Simulation summary

Ga3PtSr [I4mm], (100) surface plane, t_film = 10.9 Å
functional: r²SCAN
average nearest-neighbor distance: 2.671 Å
film thickness (nucleus to nucleus): 9.234 Å
smallest interatomic separation: 2.491 Å

Al2Au8Zn [P-1], (001) surface plane, t_film = 13.2 Å
functional: PBEsol
average nearest-neighbor distance: 2.588 Å
film thickness (nucleus to nucleus): 11.18 Å
smallest interatomic separation: 2.514 Å

Br6Ca2Hg [C2/m], 2D sheet, 4 ML
functional: r²SCAN+D3(BJ)
average nearest-neighbor distance: 2.862 Å
thickness d from the bottommost to the topmost atom: 22.15 Å
average interlayer spacing: 6.304 Å

InIr8 [I4/mmm], (100) surface plane, t_film = 8.2 Å
functional: r²SCAN
average nearest-neighbor distance: 2.634 Å
film thickness (nucleus to nucleus): 6.621 Å
smallest interatomic separation: 2.609 Å

AgMnSe2 [R3m], (11-20) surface, 5.5 Å film
functional: PBEsol
remark: not the ground state
average nearest-neighbor distance: 2.465 Å
film thickness (nucleus to nucleus): 3.933 Å
smallest interatomic separation: 2.423 Å

SrZn3 [C2/m], (100) surface plane, t_film = 6.1 Å
functional: r²SCAN
average nearest-neighbor distance: 2.708 Å
film thickness (nucleus to nucleus): 4.557 Å
smallest interatomic separation: 2.528 Å

nickel selenite (NiSeO3) [Pnma], (100) surface plane, t_film = 8.8 Å
functional: HSE06
remark: not the ground state
average nearest-neighbor distance: 1.777 Å
film thickness (nucleus to nucleus): 7.846 Å
smallest interatomic separation: 1.699 Å

F6LiPdRb [P312], (11-20) surface plane, t_film = 7.9 Å
functional: HSE06
average nearest-neighbor distance: 1.928 Å
film thickness (nucleus to nucleus): 7.480 Å
smallest interatomic separation: 1.679 Å

GaInTe2 [P-3m1], 2D sheet, 3 ML
functional: HSE06+D3
average nearest-neighbor distance: 2.689 Å
thickness d from the bottommost to the topmost atom: 23.10 Å
average interlayer spacing: 8.915 Å

AsLa2P [P4/mmm], (110) surface plane, t_film = 9.1 Å
functional: r²SCAN
average nearest-neighbor distance: 3.001 Å
film thickness (nucleus to nucleus): 6.144 Å
smallest interatomic separation: 2.946 Å

USbSe [P4/nmm], (100) surface, 8.2 Å film
functional: PBEsol
average nearest-neighbor distance: 2.863 Å
film thickness (nucleus to nucleus): 6.603 Å
smallest interatomic separation: 2.759 Å

calcium peroxide (CaO2) [Pna21], (010) surface plane, t_film = 3.6 Å
functional: HSE06
average nearest-neighbor distance: 1.729 Å
film thickness (nucleus to nucleus): 1.916 Å
smallest interatomic separation: 1.469 Å

BiO2Tb2 [I4/mmm], (101) surface plane, t_film = 3.7 Å
functional: PBEsol
average nearest-neighbor distance: 2.330 Å
film thickness (nucleus to nucleus): 2.032 Å
smallest interatomic separation: 2.123 Å

Zr2PtGe2 [C2/m], (001) surface, 17.4 Å film
functional: r²SCAN
average nearest-neighbor distance: 2.624 Å
film thickness (nucleus to nucleus): 15.97 Å
smallest interatomic separation: 2.452 Å

AuCa6Zn5 [Cmmm], (100) surface plane, t_film = 7.7 Å
functional: r²SCAN
average nearest-neighbor distance: 3.057 Å
film thickness (nucleus to nucleus): 5.191 Å
smallest interatomic separation: 2.939 Å

vanadium(III) oxyfluoride (VOF) [P41212], (001) surface plane, t_film = 7.6 Å
functional: HSE06
average nearest-neighbor distance: 1.889 Å
film thickness (nucleus to nucleus): 6.171 Å
smallest interatomic separation: 1.777 Å

Co2GeRuSi2 [P4mm], (110) surface plane, t_film = 8.1 Å
functional: PBEsol
average nearest-neighbor distance: 2.360 Å
film thickness (nucleus to nucleus): 6.701 Å
smallest interatomic separation: 2.252 Å

MgPb3S2Se2 [R-3m], (10-10) surface plane, t_film = 4.7 Å
functional: HSE06
average nearest-neighbor distance: 2.670 Å
film thickness (nucleus to nucleus): 4.456 Å
smallest interatomic separation: 2.413 Å

Y4RuCu2Zn [R-3m], (11-20) surface, 7.3 Å film
functional: r²SCAN
average nearest-neighbor distance: 2.841 Å
film thickness (nucleus to nucleus): 5.055 Å
smallest interatomic separation: 2.739 Å

Fe2Pd6Au [Fmmm], (001) surface, 11.7 Å film
functional: r²SCAN
average nearest-neighbor distance: 2.634 Å
film thickness (nucleus to nucleus): 9.989 Å
smallest interatomic separation: 2.612 Å

Pt2RhSn4 [R-3m], (10-11) surface plane, t_film = 10.9 Å
functional: r²SCAN
average nearest-neighbor distance: 2.669 Å
film thickness (nucleus to nucleus): 9.315 Å
smallest interatomic separation: 2.632 Å

C3Si5 [P3m1], (11-20) surface plane, t_film = 7.9 Å
functional: r²SCAN
average nearest-neighbor distance: 1.840 Å
film thickness (nucleus to nucleus): 7.783 Å
smallest interatomic separation: 1.737 Å

LiSe4TiV [Cm], (010) surface plane, t_film = 6.9 Å
functional: PBEsol
average nearest-neighbor distance: 2.407 Å
film thickness (nucleus to nucleus): 6.034 Å
smallest interatomic separation: 2.301 Å

Nb3Ru [Cmcm], (010) surface plane, t_film = 9.0 Å
functional: r²SCAN
average nearest-neighbor distance: 2.685 Å
film thickness (nucleus to nucleus): 6.848 Å
smallest interatomic separation: 2.579 Å

Co5Ni [P-62m], (10-10) surface plane, t_film = 14.8 Å
functional: r²SCAN
average nearest-neighbor distance: 2.415 Å
film thickness (nucleus to nucleus): 13.46 Å
smallest interatomic separation: 2.370 Å

AgIn4Rh5 [P4/mmm], (101) surface plane, t_film = 6.2 Å
functional: r²SCAN
average nearest-neighbor distance: 2.660 Å
film thickness (nucleus to nucleus): 5.468 Å
smallest interatomic separation: 2.594 Å

BiInTe [Pnma], (010) surface plane, t_film = 8.9 Å
functional: r²SCAN
average nearest-neighbor distance: 2.825 Å
film thickness (nucleus to nucleus): 6.759 Å
smallest interatomic separation: 2.767 Å

CuIO6Sr [P312], (11-20) surface plane, t_film = 7.7 Å
functional: r²SCAN
average nearest-neighbor distance: 1.901 Å
film thickness (nucleus to nucleus): 7.085 Å
smallest interatomic separation: 1.760 Å

GeSiTi [P2/c], (001) surface plane, t_film = 4.2 Å
functional: r²SCAN
average nearest-neighbor distance: 2.488 Å
film thickness (nucleus to nucleus): 3.250 Å
smallest interatomic separation: 2.399 Å

AgCaLaY [P4mm], (110) surface plane, t_film = 12.8 Å
functional: r²SCAN
average nearest-neighbor distance: 3.134 Å
film thickness (nucleus to nucleus): 10.40 Å
smallest interatomic separation: 2.962 Å

Pb3S2Se [Immm], (010) surface plane, t_film = 12.0 Å
functional: HSE06
average nearest-neighbor distance: 2.743 Å
film thickness (nucleus to nucleus): 9.285 Å
smallest interatomic separation: 2.694 Å

Ti2GaN [P63/mmc], (10-10) surface, 10.3 Å film
functional: r²SCAN
average nearest-neighbor distance: 2.213 Å
film thickness (nucleus to nucleus): 9.332 Å
smallest interatomic separation: 2.007 Å